[r²SCAN] Au8ZnIn2 (Immm): ε_2^inter(3 eV) = 5.7, ε_2^inter(5 eV) = 4.6
[r²SCAN+rVV10] Rb3La3NpS8 (R-3m): unsigned quadrupole coupling constant (QCC) of La = 40.5 MHz, highest ν_NQR(La) = 8.63 MHz